compound & case & method & remark & bond dissociation energy at 0 K [eV] \\
\hline
the gas-phase dissociation Fe(CO)3(SMe2) → Fe(CO)2(SMe2) + CO & - & PBE0-D3(BJ)//ωB97X-D3(BJ) & not checked against measurements; a ground state's spin is unsure & 1.57 \\
gas-phase dissociation P(OMe)2 → P(OMe) + OCH3 & - & CCSD(T)//ωB97X-D3(BJ) & not checked against measurements & 3.60 \\
unimolecular decomposition of MoI₄(g) to MoI₃(g) and I(g) & - & CCSD(T)//ωB97X-D3(BJ) & not checked against measurements & 2.24 \\
gas-phase dissociation InF3(NHMe2) → InF2(NHMe2) + F & - & r2SCAN-D4//ωB97X-D3(BJ) & not checked against measurements & 4.74 \\
unimolecular gas-phase decomposition of NH₂OH to NH₂ + OH & parent molecule: hydroxylamine & CCSD(T)//ωB97X-D3(BJ) & not checked against measurements & 2.62 \\
the gas-phase dissociation RhMe(CO) → Rh(CO) + CH3 & - & r2SCAN-D4//ωB97X-D3(BJ) & not checked against measurements & 2.37 \\
gas-phase dissociation GaCl3(NMe3) → GaCl3 + NMe3 & - & PBE0-D3(BJ)//ωB97X-D3(BJ) & not checked against measurements & 1.62 \\
gas-phase dissociation PhNO2 → Ph + NO2 & parent molecule: nitrobenzene & ωB97M-V//ωB97X-D3(BJ) & not checked against measurements & 3.17 \\
the gas-phase dissociation AlMe2(OAc) → AlMe2 + OAc & - & B2GP-PLYP-D3(BJ)//ωB97X-D3(BJ) & not checked against measurements & 5.97 \\
unimolecular decomposition of GaCl(NH₂)(g) to Ga(NH₂)(g) and Cl(g) & - & r2SCAN-D4//ωB97X-D3(BJ) & not checked against measurements & 2.64 \\
the gas-phase dissociation GeCl2(PH3) → GeCl2 + PH3 & - & r2SCAN-D4//ωB97X-D3(BJ) & not checked against measurements & 0.45 \\
unimolecular decomposition of CoOCl₂(g) to CoCl₂(g) and O(g) & - & PBE0-D3(BJ)//ωB97X-D3(BJ) & not checked against measurements & 1.67 \\
unimolecular decomposition of MnOF(g) to MnO(g) and F(g) & - & ωB97M-V//ωB97X-D3(BJ) & not checked against measurements; spin-contaminated & 4.93 \\
the gas-phase dissociation YCl3(PH3) → YCl2(PH3) + Cl & - & B2GP-PLYP-D3(BJ)//ωB97X-D3(BJ) & not checked against measurements & 5.83 \\
gas-phase dissociation In(O)Me → InMe + O & - & ωB97M-V//ωB97X-D3(BJ) & not checked against measurements & 3.29 \\
the gas-phase dissociation SiEt2Cl → SiEt2 + Cl & - & B2GP-PLYP-D3(BJ)//ωB97X-D3(BJ) & not checked against measurements & 3.84 \\
the gas-phase dissociation CHF3 → CF3 + H & - & r2SCAN-D4//ωB97X-D3(BJ) & not checked against measurements & 4.26 \\
gas-phase dissociation Mo(EtCp)(CO)2(NO) → Mo(EtCp)(CO)2 + NO & - & B2GP-PLYP-D3(BJ)//ωB97X-D3(BJ) & not checked against measurements & 4.01 \\
gas-phase dissociation Sn(allyl)Cl3 → SnCl3 + allyl & - & r2SCAN-D4//ωB97X-D3(BJ) & not checked against measurements & 1.89 \\
gas-phase dissociation BBr3(SMe2) → BBr2(SMe2) + Br & - & CCSD(T)//ωB97X-D3(BJ) & not checked against measurements & 3.93 \\
the gas-phase dissociation Pt(CO)2(OH2) → Pt(CO)2 + H2O & - & r2SCAN-D4//ωB97X-D3(BJ) & not checked against measurements & 0.24 \\
gas-phase dissociation InMe2(OH2) → InMe2 + H2O & - & PBE0-D3(BJ)//ωB97X-D3(BJ) & not checked against measurements & 0.27 \\
gas-phase dissociation Zr(OEt)4 → Zr(OEt)3 + OEt & - & r2SCAN-D4//ωB97X-D3(BJ) & not checked against measurements; a structure keeps a stray imaginary mode & 4.58 \\
the gas-phase dissociation LaH2(NH2) → LaH2 + NH2 & - & PBE0-D3(BJ)//ωB97X-D3(BJ) & not checked against measurements & 4.05 \\